Formula  Symmetry  Case  Functional  Remark  Result
FeMnS<sub>3</sub>  P2<sub>1</sub>/m  (010) surface, 4.8 Å film  r2SCAN  doubtful  WF 5.3 eV
RbCaCl3  P4/mbm  (101) surface, 4.4 Å film  HSE06  -  ionization energy 7.8 eV
AuCoO2  P63/mmc  Mn substituting for Co, 1 in 8  r²SCAN+rVV10  doubtful: the cell isn't fully relaxed  total spin moment m<sub>s</sub> of the cell 13.3 μ_B; largest on-site spin moment 2.788 μ_B
SnPb<sub>4</sub>Se<sub>2</sub>Te<sub>3</sub>  Imm2  (010) surface, 12.6 Å film  PBEsol  -  electron affinity χ 3.6 eV